{"compound": "clean (0001) surface of ruthenium", "system": "reaction RuO4 → RuO3* + O* at a full inhibitor layer of ethanethiol (bound by EtSH → C2H5S* + ½ H2; 6.3 per nm²), less one molecule per cell,, surface cell area 1.57 nm², p = 10 Pa", "method": "transition-state theory on rev-vdW-DF2//r2SCAN+rVV10", "remark": "not checked against measurements; an unconfirmed saddle; its electronic state is in doubt; the inhibitors move aside, over an unknown barrier; with estimated vibrations", "Arrhenius activation energy Ea with the adsorbed state as initial state, T = 250 °C [eV]": 0.37, "log10 of the rate constant from the adsorbed state in s⁻¹ at 250 °C": 9.6}
{"compound": "a-Al2O3 slab with 7.2 surface OH per nm²", "system": "reaction O-H* + Mo(NMe2)4 → O-Mo(NMe2)3* + HNMe2 (Mo(NMe2)4 = tetrakis(dimethylamido)molybdenum) at a full inhibitor layer of bis(dimethylamino)dimethylsilane (bound by SiMe2(NMe2)2 + H* → SiC4H12N* + C2H7N; 1.8 per nm²), surface cell area 1.11 nm², p = 10 Pa", "method": "transition-state theory on HSE06-D3(BJ)//r2SCAN+rVV10", "remark": "not checked against measurements; from a constrained structure, not a true saddle; one patch of a glass that a learned potential made; the slab has a lower form; with estimated vibrations", "Arrhenius activation energy Ea with the adsorbed state as initial state, T = 250 °C [eV]": 0.95, "log10 of the rate constant from the adsorbed state in s⁻¹ at 250 °C": 0.2, "lg of the reactive collision probability at the surface at 250 °C": -13.0}
{"compound": "clean (110) surface of tungsten", "system": "reaction Zr(NMe2)4 → C8H23N4Zr* + H* (by C-H scission; Zr(NMe2)4 = tetrakis(dimethylamido)zirconium) at a full inhibitor layer of bis(dimethylamino)dimethylsilane (bound by SiMe2(NMe2)2 → SiC4H12N* + C2H6N*; 1.3 per nm²), less one molecule per cell,, surface cell area 1.48 nm², p = 10 Pa", "method": "transition-state theory on r2SCAN+rVV10", "remark": "not checked against measurements; its electronic state is in doubt; with estimated vibrations", "Arrhenius activation energy Ea with the adsorbed state as initial state, T = 250 °C [eV]": 0.36, "log10 of the prefactor of the reaction from the adsorbed state in s⁻¹ at 250 °C": 13.1, "log10 of the rate constant from the adsorbed state in s⁻¹ at 250 °C": 9.6}
{"compound": "amorphous Si3N4, surface groups: 4.3 NH2/nm² + 4.3 NH/nm²", "system": "reaction [CHO2]* + Mo(CO)6 → [CHO2]Mo(CO)5* + CO at a full inhibitor layer of HCOOH (bound by HCOOH + NH2* → CHO2* + NH3; 4.3 per nm²), less one molecule per cell,, surface cell area 1.16 nm², p = 10 Pa", "method": "transition-state theory on optB88-vdW//r2SCAN+rVV10", "remark": "not checked against measurements; its edge-sharing tetrahedra may be unusually reactive; one patch of a glass that a learned potential made; the slab has a lower form; with estimated vibrations", "Arrhenius activation energy Ea with the adsorbed state as initial state, T = 250 °C [eV]": 1.22, "log10 of the rate constant from the adsorbed state in s⁻¹ at 250 °C": 1.5, "log10 of the backward rate constant (s⁻¹) at 250 °C": 7.1, "Ea,des of the gaseous product at 250 °C (Arrhenius) [eV]": 0.21, "log10 of the rate coefficient for desorption of the gaseous product in s⁻¹ at 250 °C": 12.4, "lg of the reactive collision probability at the surface at 250 °C": -8.6}
{"compound": "bare TiN(100) surface", "system": "reaction MoOCl4 → MoOCl3* + Cl* at a full inhibitor layer of acetylacetone (enol) (bound by Hacac → C5H7O2* + ½ H2; 3.4 per nm²), surface cell area 1.78 nm², p = 10 Pa", "method": "transition-state theory on r2SCAN+rVV10", "remark": "not checked against measurements; each molecule is taken to wait as the bound ion; its electronic state is in doubt; the adsorbed precursor is ionized, so this holds only at about one per cell; with estimated vibrations", "Arrhenius activation energy Ea with the adsorbed state as initial state, T = 400 °C [eV]": 1.60, "log10 of the prefactor of the reaction from the adsorbed state in s⁻¹ at 400 °C": 10.9, "log10 of the rate constant from the adsorbed state in s⁻¹ at 400 °C": -1.1, "log10 of the forward turnover frequency in s⁻¹ at 400 °C, neglecting the reverse reaction": -1.1}
{"compound": "amorphous TiO2 with 4.1 OH per nm²", "system": "reaction O-H* + TiCl4 → O-TiCl3* + HCl at a full inhibitor layer of bis(dimethylamino)dimethylsilane (bound by SiMe2(NMe2)2 + H* → SiC4H12N* + C2H7N; 2.0 per nm²), less one molecule per cell,, 1.46 nm² cell, gas at 10 Pa", "method": "transition-state theory on HSE06-D3(BJ)//r2SCAN+rVV10", "remark": "not checked against measurements; one patch of a glass that a learned potential made; with estimated vibrations", "Arrhenius activation energy Ea with the adsorbed state as initial state, T = 250 °C [eV]": 0.54, "log10 of the rate constant from the adsorbed state in s⁻¹ at 250 °C": 7.8, "log10 of the backward rate constant (s⁻¹) at 250 °C": 7.6, "Ea,des of the gaseous product at 250 °C (Arrhenius) [eV]": 0.43, "log10 of the rate coefficient for desorption of the gaseous product in s⁻¹ at 250 °C": 11.0, "lg of the reactive collision probability at the surface at 250 °C": 0.0}
{"compound": "a-HfO2 slab with 6.7 surface OH per nm²", "system": "reaction MoCl5 → MoCl4* + Cl*, surface cell area 1.19 nm², p = 10 Pa", "method": "transition-state theory on optB88-vdW//r2SCAN+rVV10", "remark": "r2SCAN+rVV10 missed its lab check on sticking probabilities; includes a rearrangement of the surface; one patch of a glass that a learned potential made; other bonds change too", "Arrhenius activation energy Ea with the adsorbed state as initial state, T = 250 °C [eV]": 0.34, "log10 of the rate constant from the adsorbed state in s⁻¹ at 250 °C": 8.7}
{"compound": "a-InGaZnO4 slab with 6.9 surface OH per nm²", "system": "reaction [C6H6N]* + HfCl4 → Cl* + [C6H6N]HfCl3 at a full inhibitor layer of aniline (bound by aniline + OH* → C6H6N* + H2O; 4.3 per nm²), surface cell area 1.16 nm², p = 10 Pa", "method": "transition-state theory on rev-vdW-DF2//r2SCAN+rVV10", "remark": "not checked against measurements; one patch of a glass that a learned potential made; the slab has a lower form; with estimated vibrations", "Arrhenius activation energy Ea with the adsorbed state as initial state, T = 250 °C [eV]": 1.17, "log10 of the rate constant from the adsorbed state in s⁻¹ at 250 °C": 0.2, "log10 of the backward rate constant (s⁻¹) at 250 °C": 10.9, "lg of the reactive collision probability at the surface at 250 °C": -13.1}
{"compound": "clean (110) surface of molybdenum", "system": "reaction Mo(CO)6 → Mo(CO)5* + CO* at a full inhibitor layer of 1,3-dimethylimidazol-2-ylidene (bound by IMe → C5H7N2* + ½ H2; 2.6 per nm²), surface cell area 1.54 nm², p = 10 Pa", "method": "transition-state theory on rev-vdW-DF2//r2SCAN+rVV10", "remark": "not checked against measurements; an unconfirmed saddle; the inhibitors move aside, over an unknown barrier; with estimated vibrations", "Arrhenius activation energy Ea with the adsorbed state as initial state, T = 250 °C [eV]": 1.47, "log10 of the rate constant from the adsorbed state in s⁻¹ at 250 °C": -5.2, "log10 of the backward rate constant (s⁻¹) at 250 °C": -9.6, "lg of the reactive collision probability at the surface at 250 °C": -18.3}
{"compound": "noncrystalline SiO2 with a surface Si-CH3 concentration of 4.1 per nm²", "system": "reaction Mo(CO)6 → Mo(CO)5* + CO, surface cell area 1.45 nm², p = 10 Pa", "method": "transition-state theory on ωB97M-V//r2SCAN+rVV10", "remark": "r2SCAN+rVV10 missed its lab check on sticking probabilities; may include the release of crowding strain; one patch of a glass that a learned potential made; the slab may have a lower form", "Arrhenius activation energy Ea with the adsorbed state as initial state, T = 250 °C [eV]": 1.23, "log10 of the rate constant from the adsorbed state in s⁻¹ at 250 °C": 1.9, "log10 of the backward rate constant (s⁻¹) at 250 °C": 8.7, "lg of the reactive collision probability at the surface at 250 °C": -10.2}
{"compound": "hydroxylated monoclinic ZrO2(-111), with 4.5 bridging OH per nm²", "system": "reaction O-H* + HfCp2Me2 → O-Hf(C5H5)2Me* + CH4 (HfCp2Me2 = bis(cyclopentadienyl)dimethylhafnium), 1.33 nm² cell, gas at 10 Pa", "method": "transition-state theory on r2SCAN+rVV10", "remark": "this method missed its lab check on sticking probabilities; includes a rearrangement of the surface", "Arrhenius activation energy Ea with the adsorbed state as initial state, T = 250 °C [eV]": 0.33, "log10 of the prefactor of the reaction from the adsorbed state in s⁻¹ at 250 °C": 12.0, "log10 of the rate constant from the adsorbed state in s⁻¹ at 250 °C": 8.8}
{"compound": "(3 NH2 + 1 NH3) per 4 top Al atoms on AlN(0001)", "system": "reaction N-H* + RuO4 → N-RuO3(OH)*, surface cell area 1.00 nm², p = 10 Pa", "method": "transition-state theory on optB88-vdW//r2SCAN+rVV10", "remark": "r2SCAN+rVV10 missed its lab check on sticking probabilities; the polar slab has an unscreened field", "Arrhenius activation energy Ea with the adsorbed state as initial state, T = 250 °C [eV]": 2.03, "log10 of the rate constant from the adsorbed state in s⁻¹ at 250 °C": -7.7, "log10 of the backward rate constant (s⁻¹) at 250 °C": 8.0, "log10 of the forward turnover frequency in s⁻¹ at 250 °C, neglecting the reverse reaction": -14.4}
{"compound": "clean (111) surface of copper", "system": "reaction HfCp(NMe2)3 → C11H22HfN3* + H* (by C-H scission; HfCp(NMe2)3 = (cyclopentadienyl)tris(dimethylamido)hafnium) at a full inhibitor layer of 3-hexyne (bound by hexyne → C6H9* + ½ H2; 2.7 per nm²), less one molecule per cell,, surface cell area 1.48 nm², p = 10 Pa", "method": "transition-state theory on optB88-vdW//r2SCAN+rVV10", "remark": "not checked against measurements; an unconfirmed saddle; the inhibitors move aside, over an unknown barrier; with estimated vibrations", "Arrhenius activation energy Ea with the adsorbed state as initial state, T = 250 °C [eV]": 1.02, "log10 of the rate constant from the adsorbed state in s⁻¹ at 250 °C": 2.9, "log10 of the backward rate constant (s⁻¹) at 250 °C": 10.9, "lg of the reactive collision probability at the surface at 250 °C": -5.9}
{"compound": "amorphous WO3 surface bearing 4.1 OH groups per square nanometer, a model of the native oxide on W metal", "system": "reaction O-H* + MoO2Br2 → O-MoO2Br* + HBr, surface cell area 1.46 nm², p = 10 Pa", "method": "transition-state theory on rev-vdW-DF2//r2SCAN+rVV10", "remark": "this method missed its lab check on sticking probabilities; one patch of a glass that a learned potential made", "Arrhenius activation energy Ea with the adsorbed state as initial state, T = 250 °C [eV]": 0.49, "log10 of the rate constant from the adsorbed state in s⁻¹ at 250 °C": 7.4, "log10 of the backward rate constant (s⁻¹) at 250 °C": 10.1, "lg of the reactive collision probability at the surface at 250 °C": -5.3}
{"compound": "bare C54 TiSi2(001) surface", "system": "reaction [C4H9S]* + MoO2Cl2 → Cl* + [C4H9S]MoO2Cl at a full inhibitor layer of butanethiol (bound by BuSH → C4H9S* + H*; 5.1 per nm²), surface cell area 1.57 nm², p = 10 Pa", "method": "transition-state theory on rev-vdW-DF2//r2SCAN+rVV10", "remark": "not checked against measurements; from a constrained structure, not a true saddle; the slab has a lower form; the true top may be higher; with estimated vibrations", "Arrhenius activation energy Ea with the adsorbed state as initial state, T = 400 °C [eV]": 1.11, "log10 of the rate constant from the adsorbed state in s⁻¹ at 400 °C": 2.1, "lg of the reactive collision probability at the surface at 400 °C": -11.1}